First-principles data

1. Ti5N4 (I4/m), (310) surface: r2SCAN meta-GGA E_surf 1.74 J m⁻²
2. Na2BaSiS4 (I-42m): r2SCAN meta-GGA net spin moment 0.00 Bohr magnetons per atom
3. MnCo2Ga4 (R-3m): r2SCAN meta-GGA mass density 8.05 g/cm3, formation energy ΔEcp relative to the most competing phases -7 meV/atom, cohesion energy 3.66 eV/atom, density of states at the Fermi level 0.35 per eV per atom
4. Cu2SiTe2S (Cmc21): r2SCAN meta-GGA cell volume per atom 22.8 Å³ per atom
5. delta-GaSe (P6_3mc): r2SCAN+D4 lowest optical phonon frequency at Γ 12 1/cm, highest phonon frequency at Γ with the non-analytical term correction 310 1/cm, highest principal value of the static permittivity tensor ε(0) 10.29
6. Y5ZnS4 (I4/m): r2SCAN meta-GGA mass density 4.84 g/cm3, formation energy ΔEcp relative to the most competing phases -2 meV/atom, cohesion energy 5.29 eV/atom, density of states at the Fermi level 0.31 per eV per atom
7. Cs4IrO5 (I4), (112) facet: r2SCAN meta-GGA (remark: may be polar) E_surf 0.28 J m⁻²
8. Zn3V2O8 (Cmce), temperature: 300: HSE06 hybrid DFT κL along c at 300 K (HSE06, phonon BTE) 2.82 W/mK
9. GaSi3C3N (Pm): r2SCAN meta-GGA net spin moment 0.00 Bohr magnetons per atom
10. Mg14AlBi (P-6m2): r2SCAN meta-GGA modulus of rigidity 19 GPa, modulus of elasticity in tension 49 GPa
11. Sr2Ir2Ge (C2/c): r2SCAN meta-GGA RMS Fermi velocity vF,rms 3.70 10⁵ m/s, unscreened plasma frequency along a 1.28 eV, plasma frequency along the b axis 1.31 eV, plasma energy along the c direction 2.54 eV
12. Mn3(AsO4)2 (I-4), temperature: 300: HSE06 hybrid DFT (remark: without scattering by spins) HSE06 BTE lattice thermal conductivity κL in the best-conducting direction at 300 K 1.64 W/mK, direction-averaged LTC in the isotopically pure limit at 300 K (phonon BTE at the HSE06 level) 1.42 W/mK, 300 K lattice thermal conductivity (LTC) along a from the Peierls–Boltzmann equation using HSE06 1.64 W/mK, κph,b (300 K, HSE06 BTE) 1.64 W/mK, κL along c at 300 K (HSE06, phonon BTE) 0.97 W/mK
13. InGaO3 II: HSE06 hybrid DFT calculated Eg^dir 3.54 eV, calculated band gap with SOC 3.31 eV, mass density 6.73 g/cm3, formation energy ΔEcp relative to the most competing phases 10 meV/atom; vs experiment: InGaO3 (β-Ga2O3 type, C2/m): band gap = 3.3 eV (approximate)
14. CaGdPd2As2 (P6_3/mmc): r2SCAN meta-GGA (remark: the magnetic order is undecided) largest local moment 7.04 μB, net magnetization 0.00 T, absolute spin polarisation at the Fermi level 0.00 %, energetic preference for ferromagnetism over the lowest-lying alternative ordering 0.0 meV per magnetic atom
15. La3CuSnSe7 (P6_3): AMSET without the carriers' screening of phonons (r2SCAN's bands fitted to HSE06's, with spin-orbit coupling) polar optical phonon (POP) fraction of intrinsic electron scattering at 900 K 90 %, best-to-worst-axis S²σ ratio at 900 K from AMSET, at the electron concentration that maximizes the best-axis S²σ 7.4, (S²σ)_max along the best-performing axis (n-type, T = 900 K, AMSET) 9.1 μW/(cm K²), σ (AMSET, ne = 10¹⁹ cm⁻³, T = 900 K) 4 S/cm, electron mobility at n = 10¹⁹ cm⁻³ and 900 K (AMSET) 3 cm²/(V s)
16. C6O2F4 (P2_1/c): r2SCAN+D4 calculated bandgap energy 1.83 eV
17. Ta5W (C2/m): r2SCAN meta-GGA B0 216 GPa
18. SrMg5In2 (Immm): r2SCAN, from the optical spectrum free-carrier plasma energy 4.47 eV
19. ordered Mg0.5Zn0.5S (Pna2_1): an independent-particle absorption spectrum (r2SCAN, shifted to HSE06's gap) calculated optical absorption edge minus bandgap 0.03 eV, birefringence value (Δn) at λ = 589 nm 0.013, real part of the complex refractive index at 589 nm 2.19
20. Dy2(CN2)3 (C2/m): HSE06 hybrid DFT (remark: 4f levels left out) calculated bandgap energy 3.54 eV
21. Cu2GeS3 (Imm2): r2SCAN meta-GGA mass density 4.47 g/cm3, formation energy ΔEcp relative to the most competing phases 11 meV/atom, cohesion energy 3.83 eV/atom; vs experiment: Cu2GeS3 (α, tetragonal): density = 4.46 g/cm³ (experimental)
22. Sc4Os7Ge6 (Im-3m): r2SCAN meta-GGA average interband ε2 from 800 to 2500 nm 24.1, average 700–1350 nm optical absorption per particle volume for a small spherical nanoparticle in water 5.1 μm² per μm³, average 400–700 nm optical absorption per particle volume for a small spherical nanoparticle in water 10.2 μm² per μm³
23. CrSnSe3 (R-3): HSE06 hybrid DFT calculated bandgap energy 0.90 eV
24. NbV2B4 (Immm): r2SCAN meta-GGA E_f -0.85 eV/atom
25. GeO (P2_12_12_1): HSE06 hybrid DFT HSE06 BTE lattice thermal conductivity κL in the best-conducting direction at 300 K 2.85 W/mK, ΔκL/κL from natural to isotopically pure composition (HSE06, 300 K) 1.57 %
26. BaGe2P2 (P4_2mc): HSE06 hybrid DFT HSE06 BTE lattice thermal conductivity κL in the best-conducting direction at 300 K 2.19 W/mK
27. MgTi4N5 (Immm): r2SCAN meta-GGA cell volume per atom 9.5 Å³ per atom
28. CdIn2Se4 (I-42m): AMSET without the carriers' screening of phonons (r2SCAN's bands fitted to HSE06's, with spin-orbit coupling) polar optical phonon (POP) fraction of intrinsic electron scattering at 600 K 96 %, best-to-worst-axis S²σ ratio at 600 K from AMSET, at the electron concentration that maximizes the best-axis S²σ 1.1, (S²σ)_max along the best-performing axis (n-type, T = 600 K, AMSET) 4.0 μW/(cm K²), σ (AMSET, ne = 10¹⁹ cm⁻³, T = 600 K) 142 S/cm, electron mobility at n = 10¹⁹ cm⁻³ and 600 K (AMSET) 88 cm²/(V s)
29. Zn2GeSe4 (I-42m), (102) surface: r2SCAN+rVV10 E_surf 0.59 J m⁻²
30. BaZnAsF (P4/nmm): r2SCAN meta-GGA cell volume per atom 21.6 Å³ per atom
31. Sr3P4 (Fdd2): phonons at Γ and the response to a field (r2SCAN) static permittivity entered in the AMSET transport calculation 14.6, effective phonon energy for polar optical scattering 26 meV
32. BaHo2NiO5 (Immm), (011) facet: r2SCAN+U E_surf 1.20 J m⁻²